Calculated properties

Cs2 O12 Sr1 V4 (space group P4/mmm, No. 123), +3% axial strain in the [001] direction by GLLB-SC (remark: doubtful) -> hole mass (harmonic mean over directions) 3.993 m_e
zinc telluride (ZnTe) (space group P6₄22, No. 181) by GGA-PBE -> lowest optical phonon at the zone centre (negative if imaginary) 39.11 cm⁻¹